First-principles data

Formula & Symmetry & Case & Method & Remark & N(E) within ~0.4 eV of E$_{F}$ [states/eV per atom] \\
\hline
L10 PtPd & P4/mmm & under -0.5% of biaxial strain in the (001) plane & DFT-PBEsol & doubtful & 1.525 \\